First-principles data

When SrZn₂O₃ in Immm is calculated with ensemble Monte Carlo (on r²SCAN's valleys corrected by HSE06), the longitudinal electron mobility (∥ E, Monte Carlo) is 140 cm²/(V s), the mean electron energy ⟨E⟩ (F = 300 kV/cm) is 0.156 eV, the average electron velocity over the first 50 nm at 300 kV/cm is 1.70 10⁷ cm/s and the drift velocity of electrons in an electric field of 300 kV/cm is 1.79 10⁷ cm/s.
When CoNi3Ga in R-3m is calculated with r2SCAN meta-GGA, the largest site-resolved magnetic moment is 1.63 μB, the net magnetization is 0.54 T, the Fermi-level spin polarization magnitude is 41 % and the energetic preference for ferromagnetism over the lowest-lying alternative ordering is 9 meV per magnetic atom.
When Cu8Be in I4/mmm is calculated with r2SCAN meta-GGA, the density is 8.66 g/cm³, the ΔE vs. competing phases is 7 meV/atom, the cohesive energy per atom is 3.90 eV per atom and the DOS(E_F) is 0.28 per eV per atom.
We ran r2SCAN meta-GGA on the (112) surface of Cd11In in I41/amd and found that its surface energy is 0.5 J/m2.
When MnFe2Ge3 in Cmmm is calculated with r2SCAN meta-GGA, the modulus of rigidity is 72 GPa and the E is 176 GPa.
We ran HSE06 hybrid DFT on BaCu2O2 in I41/amd (temperature: 300) and found that its largest principal value of the lattice thermal conductivity tensor at room temperature (HSE06, phonon BTE) is 2.85 W/(m·K), its mean lattice contribution to the thermal conductivity at room temperature with all elements monoisotopic (Boltzmann equation, HSE06) is 2.53 W/(m·K), its relative contribution of four-phonon processes to the scattering of heat-carrying modes at room temperature, from the Boltzmann transport equation with HSE06 is 17.1 %, its phonon MFP at 50% of cumulative κ_L at room temperature from the HSE06 Boltzmann transport equation is 9.4 nm, its HSE06 lattice thermal conductivity in the a direction at room temperature from the phonon BTE is 2.85 W/(m·K) and its lattice thermal conductivity κ_b at room temperature from HSE06 BTE calculations is 2.85 W/(m·K).
When rhombohedral barium titanate is calculated with r²SCAN with the gap of HSE06, with independent particles, the k (film, λ = 532 nm) is 0.00 and the 532 nm refractive index (RI) of the film is 2.30.
When BaCu2Ga in R-3m is calculated with r2SCAN meta-GGA, the modulus of rigidity is 23 GPa and the E is 60 GPa.